Calculated properties

freestanding (100)-oriented HfO2 thin film 3 cation layers thick, cut from the ferroelectric orthorhombic Pca2_1 phase, polar axis along c, clean surfaces by r²SCAN on r²SCAN+rVV10 geometries (remark: not checked against measurements) → E_rel of the parent crystal (reference: bulk monoclinic P21/c) 61.7 meV per cation